Li4CoO4 (lithium cobalt oxide) (space group Cmcm, orthorhombic), compare: mixture by LDA against the same mixture => energy in LDA above the mixture of its competing phases 161 meV per atom